Calculated properties

tetragonal Cl2 Na2 O5 Pa2 [I4/mmm] by r2SCAN => electron DOS effective mass 7.7 m_e, conduction-band effective DOS at 300 K 5.3e+20 per cm³, gap to the next-higher conduction band 0.07 eV, hole effective mass 0.97 m_e, mh* (DOS) 3.1 m_e, Nv at 300 K 1.3e+20 per cm³
tetragonal Al1 Ba1 Cu1 Ge2 [I4̄m2] by r2SCAN => crystallographic density Dx 5.89 g cm⁻³
MgGaSn [P-1] by r2SCAN => average Bader volume of Mg 7.5 Å³, average Bader volume of Ga 27.2 Å³, average Bader volume of Sn 33.3 Å³
tetragonal Au1 Mg1 Zr2 [P4mm] by r2SCAN => lightness (L*) 82, a* 0.00, CIE 1976 b* coordinate 3, CIE 1976 a,b chroma 3